DFT results

## α-Al2O3 in R-3c, C on Al's site next to interstitial H, charge -1, spin 1/2, about C1 symmetry, nucleus: O with 3 Al at 1.75 to 1.83 Å, 2.31 Å from the atom with the most spin
HSE06 results
remark: this charge is never the stable one
atomic p spin population ρ_p (PAW sphere): 0.047 electrons

## gas-phase dissociation Mo(NtBu)2Cl⁺ → Mo(NtBu)Cl⁺ + NtBu
ωB97M-V//ωB97X-D3(BJ) results
remark: not checked against measurements
D(0 K): 4.24 eV

## Ni/Si-terminated NiSi(111) with one Si atom 0.3 Å below the surface replaced by Pt, axes chosen so that b < a < c
r2SCAN+rVV10 on rescaled rev-vdW-DF2 geometries results
remark: the same calculation in rev-vdW-DF2 missed its lab check on pure metals
Pt_Si defect formation energy with chemical potentials from solid Pt and solid Si: 0.60 eV
E_segr from a like site at 4.9 Å depth to this site (negative if exothermic): -0.89 eV

## a-InGaZnO4 (cooling rate 3 K/ps), 24 Zn atoms, undefected host, quenched structure no. 3
HSE06 on r2SCAN geometries results
remark: such values missed their lab check; a learned potential made the glass
average magnitude of the ⁶⁷Zn quadrupole coupling constant C_Q over all Zn atoms: 24.7 MHz
mean zinc-67 quadrupolar coupling magnitude C_Q for the 18 atoms with 4 oxygen nearest neighbours: 25.6 MHz
mean zinc-67 quadrupolar coupling magnitude C_Q for the 6 atoms with 5 oxygen nearest neighbours: 21.9 MHz

## alpha-cristobalite SiO2 (101) surface carrying 4.9 × 10¹⁴ single silanols/cm², band of the Si-O stretch of OH bonded to Si (mixed with the motion of the slab's own bonds; the higher in wavenumber of 2 such; one mode per cell) at the reacting site after the step O-H* + SiMe2(NMe2)2 → O-SiMe(NMe2)2* + CH4, cell covering 1.6 square nanometres
rev-vdW-DF2 results
remark: not checked against measurements; the product may have lower forms
infrared intensity I_⊥ (per cell, field perpendicular to the surface plane): 45 km/mol

## bare NiAl (110) substrate, F atom (in F3S; bonded to S; one of 3 alike) of reacted SF6 (split into F3S (on Ni) and 3 × F (on Al)), adsorption density 1.08 nm⁻²
r2SCAN+rVV10 results
remark: other products may be lower
bonded F–S distance: 1.58 Å
vertical position with respect to the top non-H surface atom prior to adsorption: 2.9 Å

## diamond cubic silicon in Fd-3m, cubic, substitutional Sb complexed with an interstitial H atom, total magnetization (μB): 0 for q = +2, 1 for q = +1
DD-r2SCAN results
remark: one charge is never the lowest (negative U); the pair isn't bound at some charges; from an extrapolated curve; such barriers missed their lab check, and real ones can be far lower
classical barrier for electron capture at charge state +2 (configuration-coordinate diagram): 0.79 eV

## glassy Si4O5N2, reaction Si-O + H2O → Si-OH + H-O of one molecule with one Si-O bond, one 1.65 Å bond screened for a low transition-state energy, first shell of attacked Si: 2 O and 2 N, of leaving O: 2 Si at 91° from the bond, results at the TS geometry
r2SCAN+rVV10 results
remark: a learned potential made the glass; the highest of 2 saddles
imag. freq. (rest of host fixed): 789 1/cm
leaving-group distance d(Si–O_lg) at the attacked Si: 1.85 Å
separation between the Si under attack and the incoming molecule's O: 1.77 Å
separation of the migrating hydrogen from the molecule-derived oxygen: 1.12 Å
leaving O–transferred H separation: 1.33 Å

## amorphous HfAl2O5 with one added Ru atom, q = +2, mean over supercells
PBEsol on r2SCAN geometries results
remark: not checked against measurements; a learned potential made the glass; an electronic state is unsure
activation barrier for moving 10 Å from the ground-state site: 3.54 eV

## clean (001) face of TiSi2 in the C54 structure, Si atom (bonded to 4 F, and to Si of the surface) of intact adsorbed SiF4, adsorption density 0.64 nm⁻²
r2SCAN ΔSCF on r2SCAN+rVV10 geometries results
remark: not checked against measurements; the thin slab distorts; the surface is metastable, as it has a lower form; a bond of the surface opens
ΔBE(Si 2p3/2) vs. Si bonded to 4 F in gas-phase SiF4, after adding the work function Φ of the adsorbate-free surface: -5.25 eV
initial-state Si 2p3/2 binding energy shift (vs. Si bound to 4 F in gaseous SiF4, work function of the adsorbate-free surface added): -1.34 eV
relaxation contribution to the Si 2p3/2 chemical shift relative to Si bonded to 4 F in the free SiF4 molecule, after addition of the adsorbate-free substrate's work function: -3.91 eV

## the reaction RhF6(g) + 5/2 SiH2Cl2(g) → RhSi(s) + 3/2 SiF4(g) + 5 HCl(g)
ωB97M-V with measured sublimation enthalpies and rev-vdW-DF2's formation energy of the solid results
remark: this method missed its lab check
enthalpy of reaction at 298 K: -16.35 eV

## interstitial O in a non-crystalline In-Ga-Zn mixed oxide (In:Ga:Zn = 2:1:2 by moles of metal), site forming a peroxide in charge state 0, one O bonded to Zn (1.95 Å) and In (2.14 Å), the other to two In (2.17 and 2.34 Å), Fermi level at the CBM, relative to ½O2
HSE06 results
remark: a learned potential made the glass; not checked against measurements, and a related check on crystals missed; one site in one model
defect formation energy E^f[X^q] for q = 0: 0.91 eV
defect formation energy E^f[X^q] for q = -2: -0.23 eV